Within HSE06, interstitial H in Ca4LaO(BO3)3 (Cm) is found to have a (+/-) thermodynamic transition level above the valence band edge of 3.60 eV and a (+/-) thermodynamic transition level below the conduction band edge of 2.46 eV.